First-principles data

crystal	space group	theory	bulk modulus [GPa]
AlHfY	P4/nmm	MACE-MPA-0 (machine-learned potential)	75